Computed values

At the HSE06 on r2SCAN geometries level, an In atom (bonded to 6 O; 3.53 Å from the defect) at an O vacancy holding one H (charge +1; as H on metal; the missing O was bonded to 1 In, 1 Ga and 2 Zn; nearest metals Ga at 1.9 Å, Zn at 2.4 Å, Zn at 2.5 Å, In at 2.8 Å and Ga at 3.3 Å) in amorphous InGaZnO4 (cooled at 270 K/ps) (remark: such values missed their lab check, which had only other elements; a learned potential made the glass) shows a ¹¹⁵In nuclear quadrupole coupling constant (C_Q) of 191 MHz.